Computed values

When Zn4Te3Se in P-43m is calculated with LDA, the average electron effective mass is 0.09 mₑ. When gallium aluminum antimonide (GaAl₃Sb₄) in I4̄2m, No. 121 is calculated with PBE+D3, the average electron effective mass is 0.14 mₑ.